First-principles data

TASK run on H_i near the SiO2/Si(001) interface in model 3, on the a-SiO2 side, 5.6 Å from interface 1, bonds: 1 O at charge +1, 1 Si at charge -1 (remark: one site in one model; one charge is only metastable; a lower state of another sort isn't counted; the same calculation in HSE06 missed its lab check) finished: (+1/0) charge transition level above the Si VBM = 1.25 eV